{"compound": "CaTl3", "space_group": "Pm-3m, No. 221", "method": "PBEsol", "density of states within about 0.2 eV of the Fermi energy [states/eV per atom]": 0.541}
{"compound": "rocksalt lanthanum bismuthide", "method": "revPBE", "density of states within about 0.2 eV of the Fermi energy [states/eV per atom]": 0.135}
{"compound": "MoReS4", "system": "freestanding sheet", "method": "r²SCAN", "density of states within about 0.2 eV of the Fermi energy [states/eV per atom]": 0.552}
{"compound": "SrZn2Sb2", "space_group": "P-3m1, No. 164", "system": "-1.5% axial strain in the [11-20] direction", "method": "PBEsol", "density of states within about 0.2 eV of the Fermi energy [states/eV per atom]": 0.040, "E_strained − E_unstrained [meV/atom]": 1.480, "tension-positive uniaxial stress [GPa]": -1.143}
{"compound": "Fe2Ni", "space_group": "I4/mmm, No. 139", "system": "initial structure: Fmmm", "method": "r²SCAN", "density of states within about 0.2 eV of the Fermi energy [states/eV per atom]": 0.689, "avg. Fermi velocity v_F [10⁵ m/s]": 4.207, "spin polarization near the Fermi level [%]": -58.55, "highest spin moment of any atom [μB]": 2.848, "E − E(I4/mmm) [meV/atom]": 0.00}
{"compound": "Nb3Fe3Ga2C2", "space_group": "P-4m2, No. 115", "system": "in the unit cell of Cr3Fe3Ga2C2", "method": "RPBE", "density of states within about 0.2 eV of the Fermi energy [states/eV per atom]": 0.719, "spin polarization near the Fermi level [%]": -0.12, "highest spin moment of any atom [μB]": 1.286}
{"compound": "Ru4IrNi3", "space_group": "Fmm2, No. 42", "system": "-1% isotropic strain within the (010) plane", "method": "PBE", "density of states within about 0.2 eV of the Fermi energy [states/eV per atom]": 1.309}
{"compound": "Cd3In", "space_group": "Pm-3m, No. 221", "system": "in the unit cell of Ag3In", "method": "PBE", "density of states within about 0.2 eV of the Fermi energy [states/eV per atom]": 0.288, "avg. Fermi velocity v_F [10⁵ m/s]": 14.39, "polycrystalline shear modulus in the Voigt-Reuss-Hill approximation [GPa]": 22.03, "Hill Young's modulus E_H [GPa]": 62.47, "elastic stiffness c11 [GPa]": 179.9, "elastic stiffness c12 [GPa]": 100.7}
{"compound": "VTaC2", "space_group": "R-3m, No. 166", "method": "PBE", "density of states within about 0.2 eV of the Fermi energy [states/eV per atom]": 0.415, "avg. Fermi velocity v_F [10⁵ m/s]": 4.842}
{"compound": "FeMn2CSn", "space_group": "P4/mmm, No. 123", "system": "+3% axial strain in the [100] direction", "method": "PBE", "density of states within about 0.2 eV of the Fermi energy [states/eV per atom]": 0.869, "spin polarization near the Fermi level [%]": -18.94, "highest spin moment of any atom [μB]": 1.752, "E_strained − E_unstrained [meV/atom]": 8.086, "tension-positive uniaxial stress [GPa]": 7.212}
{"compound": "AgInSe2", "space_group": "P4/mmm", "method": "PBE", "density of states within about 0.2 eV of the Fermi energy [states/eV per atom]": 0.417}
{"compound": "Ag3CuIn4", "space_group": "Pmm2", "system": "+0.75% biaxial strain in the (001) plane", "method": "PBE", "density of states within about 0.2 eV of the Fermi energy [states/eV per atom]": 0.377}
{"compound": "RhAl", "space_group": "R-3m", "system": "on the lattice of CoAl", "method": "r²SCAN", "density of states within about 0.2 eV of the Fermi energy [states/eV per atom]": 0.508, "avg. Fermi velocity v_F [10⁵ m/s]": 6.990}
{"compound": "Co2Pd", "space_group": "Immm", "system": "+1.5% biaxial strain in the (001) plane", "method": "PBEsol", "density of states within about 0.2 eV of the Fermi energy [states/eV per atom]": 1.143, "avg. Fermi velocity v_F [10⁵ m/s]": 2.857, "spin polarization near the Fermi level [%]": -76.16, "highest spin moment of any atom [μB]": 1.773, "direction-averaged in-plane stress σ_ip (positive for tension) [GPa]": 5.108}
{"compound": "Ti2VMoN2", "space_group": "Imm2, No. 44", "method": "TPSS", "density of states within about 0.2 eV of the Fermi energy [states/eV per atom]": 0.709}
{"compound": "Cu2AsF", "space_group": "P-4m2, No. 115", "method": "revPBE", "density of states within about 0.2 eV of the Fermi energy [states/eV per atom]": 0.268, "avg. Fermi velocity v_F [10⁵ m/s]": 6.343, "elastic stiffness c11 [GPa]": 54.66, "elastic stiffness c12 [GPa]": 40.43, "elastic stiffness c13 [GPa]": 63.12, "elastic stiffness c33 [GPa]": 163.8}